First-principles data

Formula & Symmetry & Functional & Heat of formation [eV atom⁻¹] & observed \\
\hline
wurtzite InAs & P63mc & DFT-PBE & -0.23 & InAs (F-43m): formation enthalpy = -58.6 kJ/mol (298 K) \\